Simulation summary

r2SCAN+rVV10 predicts that triclinic Cs2 F12 Mo1 Te1 (space group P1, #1) has a density of 4.26 g cm⁻³, a decomposition energy ΔE<sub>d</sub> (compound minus competing phases) of 27 meV per atom and a cohesive energy of 4.04 eV per atom.